Simulation summary

r2SCAN run on Hf2ScBa3O9 in No. 164, neutral barium vacancy (VBa) (site 1 of 2), 30-atom cell, chemical potentials of the pure elements finished: formation energy = 10.2 eV